RPBE-D3//r2SCAN+rVV10 gives dicobalt hexacarbonyl tert-butylacetylene adsorbed on hydroxylated bixbyite Y2O3(111), with 3.1 bridging OH per nm² (molecular adsorbate, areal density 0.52 nm⁻²) (remark: not checked against measurements) an adsorption energy (negative if bound) of -1.29 eV.